Computed values

formula  system  theory  remark  outgoing kinetic energy of the scattered hydrogen projectile [eV]  E_f/Ei of the scattered H [%]  H reflection angle (from the surface normal) [°]  scattering angle of reflected H relative to the incident direction [°]
amorphous SiO2 grafted with 4.1 Si-CH3 per nm²  one impact of a neutral 5 eV H atom, incident along the normal, aimed at a point 0.1 Å from the highest Si atom, on a line that passes 1.28 Å from H 1.7 Å above the top and 1.40 Å from C 0.8 Å above the top, slab at 0 K  r²SCAN molecular dynamics  not checked against measurements; one trajectory, not a mean; a learned potential made the glass  4.45  89.0  43  137